Calculated properties

PBEsol (partly with r2SCAN force constants) + T-matrix and Boltzmann transport gives a substitutional Pb impurity at the C site in beta-silicon carbide (charge state q = 0) (remark: the same calculation in r2SCAN missed its lab check) a defect concentration giving ΔκL/κL,0 = −10% at room temperature of 2.1e+18 cm^-3 and a defect concentration giving ΔκL/κL,0 = −50% at room temperature of 3.2e+19 cm^-3.